First-principles data

the (100) tetragonal Hf-Ta-Au compound HfTaAu surface (P4/nmm, no. 129) (8.6 Å film) was studied in r2SCAN+SOC (remark: doubtful: it includes the strain energy of another functional's geometry), where its surface energy equals 2.32 J/m².

the (100) orthorhombic barium metaniobate surface (Pbam, no. 55) (12.1 Å film) was studied in MACE-MPA-0+D3(BJ) (machine-learned potential), where its surface energy equals 0.93 J/m².

Within PBEsol, the (110) surface of MoRu2Ni2 (I4mm) (3.7 Å film) is found to have a surface energy of 2.81 J/m².

The (010) surface of MoRhP (Pnma) (5.8 Å film) was studied in r2SCAN+rVV10, where its surface energy equals 2.74 J/m².

the (10-11) rhombohedral Hf-Zn compound Hf6Zn7 surface (R-3m, no. 166) (8.8 Å film) was studied in r2SCAN, where its surface energy equals 1.97 J/m².

Within HISS, the (010) face of triclinic CaSn2S5 (calcium tin sulfide) (P-1, no. 2) (12.8 Å film) (remark: doubtful: it includes the strain energy of another functional's geometry) is found to have a surface energy of 0.41 J/m².

Within MEAM (force field), the (110) tetragonal V-Pt compound VPt8 surface (I4/mmm, no. 139) (17.6 Å film) is found to have a surface energy of 2.39 J/m².

the (10-10) trigonal Pt-Cu compound PtCu2 surface (P-3m1, no. 164) (4.6 Å film) was studied in MEAM (force field), where its surface energy equals 1.63 J/m².

the (010) monoclinic NaSO2Br surface (P21/m, no. 11) (11.0 Å film) was studied in LDA (remark: doubtful: it includes the strain energy of another functional's geometry), where its surface energy equals 0.15 J/m².

Within PET-MAD-S 1.6 (machine-learned potential), the (11-20) surface of Sc4PtCu2Al (R-3m) (4.6 Å film) is found to have a surface energy of 1.32 J/m².

Within PBEsol, the (010) orthorhombic copper germanium telluride surface (Imm2, no. 44) (18.8 Å film) is found to have a surface energy of 0.37 J/m².

The (110) face of orthorhombic MgHf3N (magnesium hafnium nitride) (Cmcm, no. 63) (6.3 Å film) was studied in r2SCAN, where its surface energy equals 2.17 J/m².

Within HSE06, the (010) face of orthorhombic Y2PdGe (yttrium palladium germanide) (Amm2, no. 38) (7.7 Å film) (remark: doubtful: it includes the strain energy of another functional's geometry) is found to have a surface energy of 1.40 J/m².

The (10-11) face of rhombohedral Ti2Cr2C3 (titanium chromium carbide) (R-3m, no. 166) (5.1 Å film) was studied in r2SCAN (remark: doubtful: the reference from which the result counts may be unsound), where its surface energy equals 2.81 J/m².

The (11-20) surface of Mg2Cd3SSe4 (R3m) (8.4 Å film) was studied in PBEsol, where its surface energy equals 0.40 J/m².

the (100) orthorhombic ordered CdS0.5Te0.5 surface (Pmn21, no. 31) (6.5 Å film) was studied in PBEsol, where its surface energy equals 0.33 J/m².

Within HSE06, the (11-20) trigonal Ca-Au-Ag-Al compound CaAu2AgAl2 surface (P-3m1, no. 164) (4.4 Å film) (remark: doubtful: it includes the strain energy of another functional's geometry) is found to have a surface energy of 1.00 J/m².

the (110) tetragonal Nb-V-Au compound Nb2VAu surface (P4/mmm, no. 123) (11.4 Å film) was studied in r2SCAN, where its surface energy equals 1.94 J/m².

Within PBEsol, the (010) orthorhombic Mo-Cr compound MoCr surface (Cmmm, no. 65) (8.5 Å film) is found to have a surface energy of 3.07 J/m².

Within r2SCAN+D3(BJ), the (101) tetragonal ordered Ba2As0.5P0.5 surface (P4/mmm, no. 123) (4.4 Å film) is found to have a surface energy of 0.48 J/m².

Within SevenNet-0 (machine-learned potential), the (110) tetragonal Hf-Rh-Zn compound Hf2RhZn surface (P4/mmm, no. 123) (4.6 Å film) is found to have a surface energy of 1.51 J/m².

Within HSE12, the (100) face of tetragonal Cs5AuBr4 (cesium gold bromide) (I4/mmm, no. 139) (10.2 Å film) (remark: doubtful: it includes the strain energy of another functional's geometry) is found to have a surface energy of 0.16 J/m².

the (001) monoclinic Rh-Ni-In compound Rh5NiIn6 surface (P2/m, no. 10) (13.7 Å film) was studied in r2SCAN, where its surface energy equals 1.13 J/m².

The (100) face of tetragonal Ti4N3 (titanium nitride) (I4/mmm, no. 139) (10.4 Å film) was studied in HSE06 (remark: doubtful: it includes the strain energy of another functional's geometry), where its surface energy equals 1.62 J/m².